r2SCAN meta-GGA gives an H atom (neighbours In at 1.76 Å (which has 4 O), In at 2.25 Å (3 O); nearest O at 2.38 and 2.63 Å) at an O vacancy with one H 2.3 Å away (charge -1; as H on metal; the missing O was bonded to 3 In; the metals nearest to the vacant site are In at 1.5 Å, In at 1.9 Å, In at 2.3 Å, In at 3.1 Å and In at 3.5 Å) in amorphous 10:1:1 indium-gallium-zinc oxide (remark: such values missed their lab check, which had only other elements; a learned potential made the glass; it may ionize in a larger cell; metals trap two of the electrons, and in HSE06 such forms are almost never as stable as charge +1) a NQCC C_Q for ²H of 0.049 MHz and a η_Q of 0.19.

harmonic transition-state theory on rev-vdW-DF2 predicts that the conversion of adsorbed Rh(acac)(CO)2 into Rh(CH3C(O)CHC(CH2)O)(CO)2* and H* on Rh(111) pre-covered with 7.6 CO species nm⁻² (1.57 nm² cell, acac: acetylacetonate) (remark: this method missed its lab check on clean surfaces' barriers; the barrier may be far too high, as the path may not begin at the reactant's lowest pose; may be too fast, as any rise to the separated fragments isn't counted) has a 200 °C forward rate constant, log10(k/s⁻¹) of 2.3, a 300 °C forward rate constant, log10(k/s⁻¹) of 3.8, a 400 °C forward rate constant, log10(k/s⁻¹) of 4.9 and a log10 of the reactive sticking probability at 300 °C, assuming no blocking by the layer of 0.0.

r2SCAN+rVV10//rev-vdW-DF2 predicts that the reaction CHCC* → CCC* + H* on Co/Si-terminated CoSi2(110) (remark: not checked against measurements) has a ΔE_rxn (species adsorbed separately) of 0.82 eV.

harmonic transition-state theory on rev-vdW-DF2 predicts that the bond scission of adsorbed N2H4 that gives NH2NH* and H* on iridium (100) (remark: this method missed its lab check on barriers) has a 200 °C forward rate constant, log10(k/s⁻¹) of 8.0, a 300 °C forward rate constant, log10(k/s⁻¹) of 8.9, a 400 °C forward rate constant, log10(k/s⁻¹) of 9.5, a log10 of the backward rate constant in site⁻¹ s⁻¹ at 300 °C and unit coverages of 4.6 and a log10 of the reactive sticking coefficient at 300 °C of 0.0.